Computed values

At the r2SCAN ΔSCF level, As on Ga's site next to Si on Ga's site in zinc-blende GaAs (space group F-43m) (charge +1, atom: As with 4 As at 2.53 to 2.73 Å, part of the defect) (remark: such values missed their lab check; one k-point can split like atoms by about 0.3 eV) shows an As 3d binding energy shift with respect to the pristine bulk of 1.03 eV, an initial-state term of ΔEB(As 3d) (defective minus perfect crystal) of 1.16 eV and a final-state relaxation contribution to the As 3d BE shift from the perfect-lattice value of -0.13 eV.
At the HSE06 ΔSCF level, an As atom (bonded to 1 H at 1.52 Å, 1 Ga at 2.45 Å and 2 In at 2.60 to 2.61 Å; bonded to the added H; 9.4 Å into the In0.5Ga0.5As from the other interface) at As on Ga's site with added H (charge +1; 8.8 Å into the In0.5Ga0.5As from the interface) in a stack of Al₂O₃/As-terminated In₀.₅Ga₀.₅As(001) (remark: atoms' shifts narrowly missed their lab check; one small model of the interface; the alloy is an ordered stand-in) shows an As 3d XPS peak shift towards higher binding energy from the mean peak position inside defect-free In₀.₅Ga₀.₅As of 0.07 eV.
According to PBEsol ΔSCF on r2SCAN geometries, the Be-Si pair (Be_B–Si_B) in cubic boron arsenide (space group F4̄3m, No. 216) (charge 0, atom: As with 2 B at 2.04 Å, 1 Be at 2.13 Å and 1 Si at 2.26 Å, 2.1 Å from the defect) (remark: such values missed their lab check; one k-point can split like atoms by about 0.3 eV) has an As 3d binding energy shift with respect to the pristine bulk of -0.34 eV.
According to PBEsol ΔSCF on HSE06 geometries, an As atom (bonded to 2 Ga at 2.52 to 2.57 Å and 1 As at 2.53 Å; 0.0 Å from the defect's centre; 0.7 Å into the GaAs from the interface) at an As dangling bond (backed by two Ga and one As) (charge -1; 0.7 Å into the GaAs from the interface) in a stack of Al2O3 on As-terminated GaAs(001) (remark: atoms' shifts narrowly missed their lab check; one small model of the interface) has an As 3d XPS peak shift towards higher binding energy from the mean peak position inside defect-free GaAs of -0.05 eV, an As 3d initial-state shift with respect to the average binding energy in the interior of the GaAs without the defect of -0.01 eV and a screening contribution to the As 3d core-level shift, referenced to the average inside the GaAs without the defect of -0.04 eV.
At the r2SCAN ΔSCF level, Te on As's site next to interstitial H in zinc-blende AlAs (space group F-43m) (charge 0, atom: As with 4 Al at 2.43 to 2.46 Å, 3.0 Å from the defect) (remark: such values missed their lab check; one k-point can split like atoms by about 0.3 eV) shows an As 3d binding energy shift with respect to the pristine bulk of -0.13 eV, an initial-state term of ΔEB(As 3d) (defective minus perfect crystal) of -0.13 eV and a final-state relaxation contribution to the As 3d BE shift from the perfect-lattice value of 0.00 eV.
According to HSE06 ΔSCF on r2SCAN geometries, the As-Mg pair (As_Si–Mg_Si) in 4H-silicon carbide (4H polytype, charge -1, on the Si site with 4 C at 1.88 to 1.89 Å, atom: As with 4 C at 1.85 to 1.94 Å, part of the defect) (remark: such values missed their lab check) has an As 3d binding energy minus that of arsenic substituting for silicon in charge state +1 of -0.97 eV.
At the PBEsol ΔSCF on r2SCAN geometries level, the S-vacancy pair (S_As–V_In) in CuAu-type InGaAs₂ (In and Ga in alternate (001) planes (the real alloy is mostly random), charge -2, atom: As with 2 Ga at 2.45 Å and 1 In at 2.61 Å, 2.2 Å from the defect) (remark: such values missed their lab check; one k-point can split like atoms by about 0.3 eV) shows an As 3d binding energy shift with respect to the pristine bulk of -0.84 eV.